DFT results

CoC<sub>2</sub>N<sub>2</sub>S<sub>2</sub>, 2D sheet, +6% uniaxial strain in its plane, at right angles to a shortest lattice vector
functional: DFT-PBEsol
total magnetic moment per atom: 0.14 Bohr magnetons per atom